Computed values

diamond cubic Si, Sb-C pair (Sb$_\text{Si}$–C$_\text{Si}$), charge -1, Cs but nearly C3v symmetry, local vibrational mode: the highest of 2
functional: HSE06 at r2SCAN's lattice
vibrational wavenumber in the harmonic approximation using a cell with 64 sites and a single k point: 804 cm^-1

α-cristobalite SiO2(101) with 4.9 Si-H per nm², band of the Si-H stretch of SiH bonded to three O (8 modes per cell), 1.6 nm² supercell
functional: rev-vdW-DF2
remark: such values missed their lab check in r2SCAN+rVV10
intensity-weighted harmonic frequency ΣI_iω_i/ΣI_i: 2233 cm^-1